DFT results

formula	space group	system	theory	remark	result
β-WB	Cmcm	+1% uniaxial strain along [001], other dimensions held	HSE06	-	density of states within about 0.2 eV of the Fermi energy 0.319 states/eV per atom; mean carrier speed at the Fermi energy 7.684 10⁵ m/s
ScRhAu2	P4/mmm	+1.5% [110] uniaxial strain	mBEEF	-	density of states within about 0.2 eV of the Fermi energy 0.133 states/eV per atom; total energy per atom referenced to zero strain 1.196 meV atom⁻¹; stress along the uniaxial loading direction (positive for tension) 1.658 GPa
MgIn2	P-62m	-	WC	doubtful	density of states within about 0.2 eV of the Fermi energy 0.475 states/eV per atom
Ru2O3	C2/c	-	SCAN	-	density of states within about 0.2 eV of the Fermi energy 0.624 states/eV per atom
HfTi2Mo	Immm	on the lattice of HfTi2Cr	PBEsol	-	density of states within about 0.2 eV of the Fermi energy 1.109 states/eV per atom; mean carrier speed at the Fermi energy 3.311 10⁵ m/s
IrAl	Pm	-	r2SCAN	-	density of states within about 0.2 eV of the Fermi energy 0.373 states/eV per atom
BaMgCu2	R-3m	-	r2SCAN	-	density of states within about 0.2 eV of the Fermi energy 0.550 states/eV per atom; mean carrier speed at the Fermi energy 5.605 10⁵ m/s; intraband plasma frequency ω_p (isotropic average) 4.878 eV; intraband plasma energy for polarisation parallel to the basal plane 5.444 eV; c-axis unscreened plasma energy 3.480 eV; product of resistivity and electron mean free path, averaged over directions 14.15 10⁻¹⁶ Ω m²
Y5AsSb4	I4/mmm	-	r2SCAN	-	density of states within about 0.2 eV of the Fermi energy 0.094 states/eV per atom
Pt2S3Te	P3m1	-1.5% biaxial strain in the (0001) plane	SCAN	-	density of states within about 0.2 eV of the Fermi energy 0.109 states/eV per atom
TaWGeSi3	P4mm	-	AM05	-	density of states within about 0.2 eV of the Fermi energy 0.230 states/eV per atom
Mn2RhGe	P4/mmm	-	r2SCAN+rVV10	-	density of states within about 0.2 eV of the Fermi energy 0.445 states/eV per atom; mean carrier speed at the Fermi energy 4.462 10⁵ m/s; spin polarisation near the Fermi level -37.14 %; highest spin moment of any atom 3.798 μ_B
SrPbP	P4/nmm	under an applied pressure of 4.5 GPa	r2SCAN+SOC	-	density of states within about 0.2 eV of the Fermi energy 0.260 states/eV per atom
CaCuMnGe2	I-4m2	-	LAK	-	density of states within about 0.2 eV of the Fermi energy 0.264 states/eV per atom; spin polarisation near the Fermi level 23.35 %; highest spin moment of any atom 3.846 μ_B
MgTiZn6	P4/mmm	-	rSCAN	-	density of states within about 0.2 eV of the Fermi energy 0.572 states/eV per atom
Ti3N2	R-3m	on the lattice of Hf3N2	HISS	-	density of states within about 0.2 eV of the Fermi energy 0.253 states/eV per atom
BaAgBi	P-6m2	on the lattice of BaAgSb	PBEsol	-	density of states within about 0.2 eV of the Fermi energy 0.271 states/eV per atom; mean carrier speed at the Fermi energy 2.450 10⁵ m/s
MgZrRu4	F-43m	ε_biax = +3% in the (001) plane	LDA	-	density of states within about 0.2 eV of the Fermi energy 1.076 states/eV per atom; total energy per atom referenced to zero strain 13.21 meV atom⁻¹; direction-averaged in-plane stress σ_ip (positive for tension) 4.907 GPa
HfTiIr2Ag2Ga2	P-4m2	in the unit cell of HfTiIr2Cu2Ga2	r2SCAN+SOC	-	density of states within about 0.2 eV of the Fermi energy 0.608 states/eV per atom
IrCuAl2	Cmme	-	r2SCAN+SOC	-	density of states within about 0.2 eV of the Fermi energy 0.076 states/eV per atom
Zr2Sn	I4/mcm	-	HSE06	-	density of states within about 0.2 eV of the Fermi energy 0.374 states/eV per atom; Voigt–Reuss–Hill shear modulus 73.46 GPa; VRH-averaged elastic modulus E 181.2 GPa; stiffness matrix element C11 189.4 GPa; stiffness matrix element C12 72.59 GPa; stiffness matrix element C13 67.36 GPa
Cu3AlS4	I-42m	[001] axis strained by +2.25%, remaining dimensions unchanged	HSE06	-	density of states within about 0.2 eV of the Fermi energy 0.584 states/eV per atom; total energy per atom referenced to zero strain 2.818 meV atom⁻¹; stress along the uniaxial loading direction (positive for tension) 2.298 GPa
Pd3Au	I4/mmm	-2.25% biaxial (100) strain at constant perpendicular cell length	r2SCAN	-	density of states within about 0.2 eV of the Fermi energy 1.410 states/eV per atom; mean carrier speed at the Fermi energy 2.602 10⁵ m/s; total energy per atom referenced to zero strain 19.04 meV atom⁻¹; direction-averaged in-plane stress σ_ip (positive for tension) -9.446 GPa
Zr2AuAg	P4/mmm	-	HISS	-	density of states within about 0.2 eV of the Fermi energy 0.884 states/eV per atom; mean carrier speed at the Fermi energy 5.374 10⁵ m/s
Ta2W2MoN5	P3m1	+0.8% [0001] uniaxial strain	AM05	-	density of states within about 0.2 eV of the Fermi energy 0.402 states/eV per atom; total energy per atom referenced to zero strain 1.200 meV atom⁻¹; stress along the uniaxial loading direction (positive for tension) 4.966 GPa